Calculations on tetragonal RbCaInP2 (space group P-4m2, tetragonal) (+1.2% biaxial strain parallel to (001)) with r2SCAN+D3(BJ) yield a theoretical minimum vertical band gap of 1.203 eV.
With DFT-PBEsol, we obtain for Cu3TeS3Cl (space group R3m) (+1% biaxial strain in the (0001) plane) (remark: doubtful) a mean high-frequency relative permittivity of 10.77 and a directionally averaged long-wavelength refractive index of 3.282.